Calculated properties

crystal	case	theory	remark	onset of the O K-edge absorption (where the cross-section reaches 0.25 Mb) [eV]	centroid of the O K-edge absorption (over 528 to 548 eV) [eV]	peak energy of the O K-edge absorption (1st of 4 peaks) [eV]	peak energy of the O K-edge absorption (2nd of 4 peaks) [eV]	peak energy of the O K-edge absorption (3rd of 4 peaks) [eV]	peak energy of the O K-edge absorption (4th of 4 peaks) [eV]
amorphous InGaZnO_x (In/Ga/Zn molar ratio 2/1/3)	O atom (neighbours Zn at 1.92 Å (which has 4 O), Zn at 2.02 Å (4 O), In at 2.16 Å (5 O), Zn at 2.16 Å (4 O); 2.25 Å from the defect) at an O vacancy (charge 0; the missing O was bonded to 3 In and 1 Zn; nearest metals In at 1.9 Å, Zn at 2.3 Å, In at 2.4 Å, In at 2.5 Å and Zn at 2.8 Å), broadened by 1 eV, energy scale aligned to the experimental peak of ZnO	r2SCAN with half a core hole	such values missed their lab check; a learned potential made the glass; it may ionize in a larger cell	531.34	538.45	533.2	534.6	537.1	538.8